Computed values

When orthorhombic ordered NaAl$_{0.5}$Ga$_{0.5}$F$_{4}$ (Amm2, orthorhombic) is calculated with DFT-r2SCAN (remark: doubtful: the cell and its end members may not have kept one structure), the energy of mixing from NaAlF4 and NaGaF4 in the Cmcm structure is 5.229 meV/atom.